tetragonal Ca2Pd4InSb3 (P-4m2)
functional: DFT (r2SCAN)
formation energy: -0.77 eV per atom

C4H8CoO7 (P-1)
functional: r2SCAN+U+rVV10
formation energy: -0.92 eV per atom